Task: estimate the r²SCAN result for rhombohedral molybdenum ruthenium germanide (MoRu3Ge4) (space group R3).
Answer: formation energy from the elements -0.19 eV/atom